First-principles data

Calculations on Sb substituting for Si at the coincidence interface of tetragonal MoSi2(110) with N-terminated WC-type TaN(0001) (one solute atom per 0.71 nm², matched at 4:9 surface cells, rotated by 0.1°, TaN strained by 2.8% and 2.5%) with r2SCAN (remark: this method missed its lab check; an idealized interface, with no sites tried inside the TaN; the host has moments that may be an artifact; the fracture surfaces are metastable) yield a change in ideal work of separation per segregant atom, Rice-Wang thermodynamic model, segregant on the MoSi$_2$ fracture surface (negative if embrittling) of -1.70 eV and a solute effect on work of separation, ΔW$_{sep}$ per unit area, solute on the MoSi$_2$ cleavage surface of -0.38 J/m².
Calculations on interstitial B at the coincidence interface of B20 CoSi(001) with N-terminated TiN(111) (one solute atom per 1.15 nm², matched at 6:15 surface cells, rotated by 0°, TiN strained by 1.5% and -2.4%) with RPBE (remark: the same calculation in r2SCAN missed its lab check; an idealized interface, with no sites tried inside the TiN; the host has moments that may be an artifact; the interface was relaxed in a higher electronic state) yield a change in ideal work of separation per segregant atom, Rice-Wang thermodynamic model, segregant on the TiN fracture surface (negative if embrittling) of -0.86 eV.
With PBEsol, we obtain for Co substituting for Si at the (114)[1-10] symmetric tilt grain boundary in C11b MoSi2 (one solute atom per 0.81 nm²) (remark: not checked against measurements; the fracture surfaces are metastable) a Δ(2γ_int) per solute atom in the Rice-Wang model, solute in the as-cleaved position (negative = embrittling) of 2.04 eV.
Calculations on Ru substituting on the Co sublattice at the symmetric Σ9 (221)[1-10] tilt grain boundary in C1 (fluorite) CoSi$_2$ (one solute atom per 1.27 nm²) with RPBE (remark: not checked against measurements; the fracture surfaces are metastable) yield a Δ(2γ_int) per solute atom in the Rice-Wang model, solute in the as-cleaved position (negative = embrittling) of 0.17 eV.